Simulation summary

With DFT (LDA), we obtain for niobium replacing hafnium (site 2 of 3) in Hf3 S7 Se1 Zr1 in P1 (1 in 6) (remark: doubtful: it includes the strain energy of another functional's geometry) a substitution energy of 1.95 eV.
Calculations on phosphorus replacing selenium in Hf1 S5 Se1 Sn2 in P3m1 (1 in 4) with optB86b-vdW (remark: doubtful: it includes the strain energy of another functional's geometry) yield a substitution energy of 1.65 eV.
With LAK, we obtain for germanium replacing indium (site 2 of 2) in Ga1 In2 P3 in P3m1 (1 in 8) (remark: doubtful: it includes the strain energy of another functional's geometry) a substitution energy of 1.72 eV.
With rev-vdW-DF2, we obtain for S substituting for Te in WTiSe2Te2 in P-6m2 (1 in 8) a substitution energy of -1.22 eV.
With SevenNet-l3i5 (machine-learned potential), we obtain for manganese replacing nickel in Co1 Ni1 Si4 in R$\bar{3}$m (1 in 4) a substitution energy of -0.25 eV.
Calculations on aluminum replacing beryllium in anti-bixbyite beryllium phosphide (1 in 24) with PET-OMAD-S (machine-learned potential) yield a substitution energy of 0.11 eV.
With DFT-PBE, we obtain for cadmium replacing bismuth in Bi1 O2 Sc1 Te1 in I4mm (1 in 5) a substitution energy of 0.15 eV.
Calculations on antimony replacing tin (next to 2 S and 4 Se) in a sheet of Ge1 S1 Se5 Sn2 (1 in 6) with r2SCAN+rVV10 (remark: doubtful: it includes the strain energy of another functional's geometry) yield a substitution energy of 0.91 eV.